Calculated properties

According to rev-vdW-DF2, MoO2(CH3)Br adsorbed on Mo(321) (remark: some starts fell apart, so it may be short-lived) has a Mo–C bond distance in the adsorbate of 2.18 angstrom, a length of the longest C-H bond within the adsorbed species of 1.15 angstrom and a length of the longest Mo-O bond within the adsorbed species of 2.15 angstrom.